Ge, V_Ge–Bi_Ge, at the measured lattice, charge 0, spin 1/2, about Cs symmetry, nucleus: Ge with 4 Ge at 2.44 to 2.46 Å, 4.18 Å from the atom with the most spin, mean of 2 alike by DD-PBE0 on HSE06 geometries (remark: probably depends on the cell's size; sensitive to the k-mesh; rough, as it's sensitive to the k-mesh; the isotropic part lacks core polarization) -> isotropic ⁷³Ge hyperfine constant -3.26 MHz, uniaxial part (A∥ − A_iso)/2 of the Ge-73 hyperfine tensor -1.03 MHz
α-quartz GeO2, N_O–Al_Ge, charge 0, spin 1, about C1 symmetry, nucleus: Ge with 3 O at 1.73 Å and 1 N at 1.88 Å, 1.88 Å from the atom with the most spin by r2SCAN on HSE06 geometries (remark: the isotropic part lacks core polarization) -> isotropic ⁷³Ge hyperfine constant 15.3 MHz, uniaxial part (A∥ − A_iso)/2 of the Ge-73 hyperfine tensor 0.61 MHz